Simulation summary

compound	symmetry	method	enthalpy of formation [eV/atom]
In<sub>2</sub>Rh<sub>3</sub>Sn	P-3m1	r2SCAN meta-GGA	-0.45
PuH<sub>2</sub>CP<sub>2</sub>O<sub>6</sub>	C2/m	r2SCAN meta-GGA	-2.06
AlIr<sub>2</sub>LaNb	I-4m2	r2SCAN meta-GGA	-0.81
TiNbAu4	P4/mmm	r2SCAN meta-GGA	-0.26
C<sub>3</sub>K<sub>4</sub>N<sub>6</sub>Sr	Im-3m	r2SCAN meta-GGA	-0.70
CdO<sub>8</sub>TeZr<sub>2</sub>	Cmmm	r2SCAN meta-GGA	-2.43
LaN<sub>3</sub>Os	P2<sub>1</sub>/c	r2SCAN meta-GGA	-0.51
C<sub>15</sub>H<sub>12</sub>CuIN<sub>2</sub>O	P-1	r²SCAN+rVV10	-0.06